Calculated properties

Crystal	Case	Theory	Remark	Result
amorphous InGaZnO_x (In/Ga/Zn molar ratio 1/3/2)	O atom (bonded to 2 In and 2 Zn; 2.83 Å from the defect) at an O vacancy holding one H (charge +1; as H on metal; the missing O was bonded to 1 In, 1 Ga and 1 Zn; nearest metals Zn at 1.8 Å, In at 2.2 Å, Ga at 2.7 Å, Zn at 3.3 Å and Zn at 3.7 Å)	HSE06 on r2SCAN geometries	such values missed their lab check; a learned potential made the glass	quadrupole coupling C_Q of ¹⁷O 3.20 MHz
amorphous InGaZnO₄ generated with a cooling rate of 3 K/ps	O atom (bonded to 1 In, 1 Ga and 1 Zn; 3.40 Å from the defect) at an O vacancy holding one H (charge +1; as H on metal; the missing O was bonded to 1 Ga and 2 Zn; nearest metals Ga at 1.5 Å, Zn at 2.0 Å, Zn at 2.6 Å, Ga at 2.9 Å and Ga at 2.9 Å)	r²SCAN	such values missed their lab check; a learned potential made the glass; includes a lasting rearrangement of the glass	quadrupole coupling C_Q of ¹⁷O -4.78 MHz; field-gradient asymmetry η 0.75
amorphous InGaZnO_x (In/Ga/Zn molar ratio 2/2/1)	O atom (bonded to 3 Ga; 2.74 Å from the defect) at interstitial H (charge +1; as a hydroxyl; nearest metals Ga at 2.5 Å, In at 2.7 Å, Ga at 2.8 Å, Zn at 2.8 Å and In at 2.9 Å)	HSE06 on r2SCAN geometries	such values missed their lab check; a learned potential made the glass	quadrupole coupling C_Q of ¹⁷O -2.90 MHz
amorphous-phase Ga₂O₃	O atom (bonded to 3 Ga; 1.57 Å from the defect) at interstitial H (charge +1; as a hydroxyl; nearest metals Ga at 2.3 Å, Ga at 2.4 Å, Ga at 2.4 Å, Ga at 2.8 Å and Ga at 3.0 Å)	r²SCAN	such values missed their lab check; a learned potential made the glass	quadrupole coupling C_Q of ¹⁷O 2.58 MHz; field-gradient asymmetry η 0.30
amorphous In-Ga-Zn oxide (In:Ga:Zn = 4:1:1)	O atom (bonded to 3 In and 1 Ga at 1.87 to 2.28 Å), defect-free, quenched sample 2	r²SCAN	such values missed their lab check; a learned potential made the glass	quadrupole coupling C_Q of ¹⁷O 3.45 MHz; field-gradient asymmetry η 0.75
amorphous InGaZnO_x (In/Ga/Zn molar ratio 3/1/2)	O atom (bonded to 1 In, 2 Ga and 1 Zn at 1.82 to 2.26 Å), undefected host, quenched structure no. 2	r²SCAN	such values missed their lab check; a learned potential made the glass	quadrupole coupling C_Q of ¹⁷O -2.98 MHz; field-gradient asymmetry η 0.65
amorphous Ga-Zn oxide (Ga:Zn = 1:2)	O atom (bonded to 1 Ga and 2 Zn; 2.84 Å from the defect) at interstitial H (charge -1; as H on metal; nearest metals Zn at 1.6 Å, Zn at 1.7 Å, Zn at 2.9 Å, Ga at 3.0 Å and Zn at 3.2 Å)	r²SCAN	such values missed their lab check; a learned potential made the glass; usually not the lowest form at this charge	quadrupole coupling C_Q of ¹⁷O 4.57 MHz; field-gradient asymmetry η 0.52
amorphous InGaZnO_x (In/Ga/Zn molar ratio 2/1/1)	O atom (bonded to 3 In; 3.40 Å from the defect) at interstitial H (charge -1; as a hydroxyl; nearest metals Ga at 2.5 Å, Ga at 2.6 Å, In at 2.7 Å, In at 2.7 Å and In at 2.8 Å)	LAK on r2SCAN geometries	such values missed their lab check; a learned potential made the glass; metals trap two of the electrons, and in HSE06 such forms are almost never as stable as charge +1; includes a lasting rearrangement of the glass; the sign means little, as η is near 1	quadrupole coupling C_Q of ¹⁷O -2.98 MHz
amorphous In-Ga-Zn oxide (In:Ga:Zn = 5:1:6)	O atom (bonded to 2 In and 2 Zn; to 1 In and 2 Zn without the defect; 2.82 Å from the defect) at interstitial H (charge -1; as a hydroxyl; nearest metals In at 2.5 Å, In at 2.6 Å, Zn at 2.6 Å, Zn at 2.7 Å and In at 2.9 Å)	LAK on r2SCAN geometries	such values missed their lab check; a learned potential made the glass; it may ionize in a larger cell; metals trap two of the electrons, and in HSE06 such forms are almost never as stable as charge +1; includes a lasting rearrangement of the glass; the sign means little, as η is near 1	quadrupole coupling C_Q of ¹⁷O 2.49 MHz
amorphous In-Ga-Zn oxide (In:Ga:Zn = 1:1:2)	O atom (neighbours Ga at 1.87 Å (which has 4 O), In at 2.09 Å (6 O), Zn at 2.12 Å (4 O), In at 2.29 Å (6 O); 3.66 Å from the defect) at interstitial H (charge -1; as H on metal; nearest metals Ga at 1.6 Å, Zn at 2.1 Å, Ga at 2.6 Å, Zn at 2.7 Å and Ga at 3.1 Å)	LAK on r2SCAN geometries	such values missed their lab check; a learned potential made the glass; usually not the lowest form at this charge	quadrupole coupling C_Q of ¹⁷O 2.18 MHz; field-gradient asymmetry η 0.86
non-crystalline In-Zn oxide of metal composition In:Zn = 1:1	O atom (bonded to 1 In and 3 Zn at 1.95 to 2.15 Å), undefected host, quenched structure no. 3	r2SCAN with semicore states	such values missed their lab check; a learned potential made the glass	quadrupole coupling C_Q of ¹⁷O 2.81 MHz
amorphous In-Ga oxide (In:Ga = 3:1)	O atom (bonded to 2 In and 1 Ga at 1.83 to 2.17 Å) (the higher in coupling of 2 such), defect-free, quenched sample 2	LAK on r2SCAN geometries	such values missed their lab check; a learned potential made the glass	quadrupole coupling C_Q of ¹⁷O 5.15 MHz
amorphous In-Ga oxide (In:Ga = 2:1)	O atom (bonded to 1 In and 2 Ga at 1.81 to 2.19 Å), defect-free, quenched sample 1	HSE06 on r2SCAN geometries	such values missed their lab check; a learned potential made the glass; the sign means little, as η is near 1	quadrupole coupling C_Q of ¹⁷O -4.00 MHz
amorphous InGaZnO_x (In/Ga/Zn molar ratio 1/1/4)	O atom (bonded to 1 In, 1 Ga and 2 Zn; to 1 In, 1 Ga and 1 Zn without the defect; 2.77 Å from the defect) at an O vacancy holding two H (charge +2; as one H on metal and a hydroxyl; the missing O was bonded to 1 In and 3 Zn; nearest metals Zn at 1.9 Å, Zn at 2.0 Å, Zn at 2.4 Å, In at 2.6 Å and Ga at 3.1 Å)	r²SCAN	such values missed their lab check; a learned potential made the glass	quadrupole coupling C_Q of ¹⁷O -2.73 MHz; field-gradient asymmetry η 0.88
amorphous In2O3	O atom (bonded to 4 In at 2.06 to 2.37 Å), defect-free, quenched sample 3	r²SCAN	such values missed their lab check; a learned potential made the glass; the sign means little, as η is near 1	quadrupole coupling C_Q of ¹⁷O 3.15 MHz; field-gradient asymmetry η 0.96
amorphous In-Ga oxide (In:Ga = 1:1)	O atom (bonded to 2 In and 2 Ga; to 2 In and 1 Ga without the defect; 2.58 Å from the defect) at interstitial H (charge -1; as H on metal; nearest metals In at 1.9 Å, In at 2.0 Å, Ga at 2.6 Å, In at 2.9 Å and Ga at 3.4 Å)	LAK on r2SCAN geometries	such values missed their lab check; a learned potential made the glass; usually not the lowest form at this charge; includes a lasting rearrangement of the glass	quadrupole coupling C_Q of ¹⁷O -2.80 MHz
non-crystalline Ga-Zn oxide of metal composition Ga:Zn = 5:1	O atom (bonded to 2 Ga and 1 Zn; 3.41 Å from the defect) at an O vacancy (charge 0; the missing O was bonded to 2 Ga and 2 Zn; nearest metals Zn at 1.6 Å, Ga at 1.6 Å, Zn at 2.2 Å, Ga at 2.3 Å and Ga at 3.2 Å)	LAK on r2SCAN geometries	such values missed their lab check; a learned potential made the glass	quadrupole coupling C_Q of ¹⁷O 3.11 MHz
amorphous InGaZnO_x (In/Ga/Zn molar ratio 1/3/6)	O atom (bonded to 1 Ga and 2 Zn; 3.82 Å from the defect) at an O vacancy (charge 0; the missing O was bonded to 1 Ga and 2 Zn; nearest metals Ga at 1.5 Å, Zn at 1.6 Å, Zn at 2.6 Å, Ga at 2.9 Å and Zn at 3.7 Å)	r²SCAN	such values missed their lab check; a learned potential made the glass; includes a lasting rearrangement of the glass	quadrupole coupling C_Q of ¹⁷O 4.60 MHz; field-gradient asymmetry η 0.67
non-crystalline In-Zn oxide of metal composition In:Zn = 1:3	O atom (bonded to 1 In and 3 Zn; 2.81 Å from the defect) at an O vacancy holding one H (charge -1; as H on metal; the missing O was bonded to 1 In and 3 Zn; nearest metals In at 1.4 Å, Zn at 1.8 Å, Zn at 2.1 Å, Zn at 2.7 Å and Zn at 3.3 Å)	r²SCAN	such values missed their lab check; a learned potential made the glass; it may ionize in a larger cell; metals trap two of the electrons, and in HSE06 such forms are almost never as stable as charge +1	quadrupole coupling C_Q of ¹⁷O 3.17 MHz; field-gradient asymmetry η 0.35
amorphous In-Ga-Zn oxide (In:Ga:Zn = 5:1:3)	O atom (bonded to 2 In and 2 Zn; 3.97 Å from the defect) at interstitial H (charge +1; as a hydroxyl; nearest metals Ga at 2.4 Å, Zn at 2.5 Å, Zn at 2.6 Å, Zn at 3.1 Å and Ga at 3.2 Å)	HSE06 on r2SCAN geometries	such values missed their lab check; a learned potential made the glass; includes a lasting rearrangement of the glass	quadrupole coupling C_Q of ¹⁷O 1.88 MHz
amorphous InGaZnO_x (In/Ga/Zn molar ratio 4/2/3)	O atom (neighbours Ga at 1.91 Å (which has 4 O), Zn at 2.03 Å (4 O), In at 2.11 Å (4 O), In at 2.22 Å (5 O); 2.43 Å from the defect) at an O vacancy (charge +2; the missing O was bonded to 2 In, 1 Ga and 1 Zn; nearest metals In at 2.0 Å, Zn at 2.3 Å, Ga at 2.3 Å, In at 2.7 Å and In at 3.4 Å)	HSE06 on r2SCAN geometries	such values missed their lab check; a learned potential made the glass; the structure isn't a minimum in HSE06; the sign means little, as η is near 1	quadrupole coupling C_Q of ¹⁷O -1.60 MHz; field-gradient asymmetry η 0.92
amorphous InGaZnO_x (In/Ga/Zn molar ratio 2/1/2)	O atom (bonded to 1 In, 1 Ga and 2 Zn; 2.94 Å from the defect) at an O vacancy (charge 0; the missing O was bonded to 2 In, 1 Ga and 1 Zn; nearest metals Zn at 1.5 Å, In at 1.9 Å, Ga at 2.5 Å, In at 2.6 Å and Zn at 3.1 Å)	HSE06 on r2SCAN geometries	such values missed their lab check; a learned potential made the glass	quadrupole coupling C_Q of ¹⁷O -1.57 MHz
amorphous InGaZnO_x (In/Ga/Zn molar ratio 2/1/3)	O atom (bonded to 3 In and 1 Zn; 2.68 Å from the defect) at an O vacancy holding one H (charge -1; as H on metal; the missing O was bonded to 2 In and 1 Zn; nearest metals Zn at 1.8 Å, In at 2.1 Å, In at 2.3 Å, In at 3.3 Å and In at 3.4 Å)	r²SCAN	such values missed their lab check; a learned potential made the glass; metals trap two of the electrons, and in HSE06 such forms are almost never as stable as charge +1; includes a lasting rearrangement of the glass	quadrupole coupling C_Q of ¹⁷O 1.40 MHz; field-gradient asymmetry η 0.35
amorphous InGaZnO_x (In/Ga/Zn molar ratio 3/1/1)	O atom (bonded to 2 In and 1 Ga; 3.23 Å from the defect) at interstitial H (charge +1; as a hydroxyl; nearest metals In at 2.4 Å, In at 2.8 Å, Zn at 2.8 Å, In at 2.8 Å and In at 2.9 Å)	HSE06 on r2SCAN geometries	such values missed their lab check; a learned potential made the glass	quadrupole coupling C_Q of ¹⁷O 5.63 MHz